Q: What does DFT-r2SCAN give for orthorhombic KCu2VSe4 (Ama2, #40)?
A: The nearest-neighbour V–Se distance is 2.29 Å, the nearest-neighbour Cu–Se distance is 2.39 Å and the nearest-neighbour K–Se distance is 3.42 Å.

Task: estimate the r2SCAN+rVV10 shifted to the HSE06 gap result for monoclinic AuSnSbTe3 (P2_1/m, #11).
Answer: zero-frequency electronic refractive index 5.26, electronic dielectric constant 27.7, optical constant n at 589 nm 4.71, long-wavelength Δn 1.301, birefringence value (Δn) at λ = 589 nm 1.240 and direct absorption edge (α = 1 μm⁻¹) 0.89 eV

Q: What does DFT-r2SCAN give for tetragonal Rh3Ir2Cu (P4/mmm, #123)?
A: The absorptive part of the interband relative permittivity at 3 eV is 16 and the absorptive part of the interband relative permittivity at 5 eV is 4.6.

Task: estimate the DFT-r2SCAN result for Ba2Cm(BO3)2Cl (P21/m).
Answer: average Ba Bader charge 1.63 e, mean net Bader charge per curium atom 2.20 e, average B Bader charge 2.40 e, average O Bader charge -1.57 e and average Cl Bader charge -0.83 e

Task: estimate the DFT-r2SCAN result for Pt5GaSn (P4/mmm).
Answer: stiffness matrix element C11 256 GPa, stiffness matrix element C12 174 GPa, stiffness matrix element C13 163 GPa, stiffness matrix element C33 265 GPa, stiffness matrix element C44 85.3 GPa and stiffness matrix element C66 101 GPa

Q: What does r2SCAN+rVV10 give for monoclinic indium(III) telluride (In2Te3) (C2/m, #12)?
A: The stiffness matrix element C11 is 67.6 GPa, the stiffness matrix element C12 is 15.1 GPa, the stiffness matrix element C13 is 18.2 GPa, the stiffness matrix element C22 is 49.2 GPa, the stiffness matrix element C23 is 14.1 GPa and the stiffness matrix element C33 is 56.9 GPa.

Task: estimate the DFT-r2SCAN result for GeO2 (Pna21).
Answer: c-axis hole effective mass 4.9 m₀, hole effective mass along the b axis 5.7 m₀ and m*_h,a 14 m₀

Q: What does DFT-r2SCAN give for tetragonal Ca2Au3Al4Si (P-4m2, #115)?
A: The DOS at the Fermi level (SOC included) is 0.40 per eV per atom.

Task: estimate the r2SCAN+U result for trigonal Cs3Tl2NpF9 (P-3m1, #164).
Answer: theoretical direct band gap 2.41 eV and theoretical band-gap energy (incl. SOC) 2.49 eV

Task: estimate the DFT-r2SCAN result for monoclinic Ti2Nb2In (C2/m, #12).
Answer: maximum ρλ over the transport axes 27.0 ×10⁻¹⁶ Ω m² and transport spin polarisation 32 %

Task: estimate the DFT-r2SCAN result for monoclinic K2RuOs3O12 (C2, #5).
Answer: formation enthalpy -1.30 eV atom⁻¹

Task: estimate the DFT-r2SCAN result for tetragonal ZrAsSe (P4/nmm, #129).
Answer: maximum ρλ over the transport axes 117 ×10⁻¹⁶ Ω m²